Calculated properties

Crystal & System & measured & Theory & Electron affinity χ [eV] \\
\hline
rocksalt BaTe(110) surface & thickness t = 4.9 Å & BaTe (cubic, Fm-3m): electron affinity = 1.43 eV (298 K) & PBEsol & 2.15 \\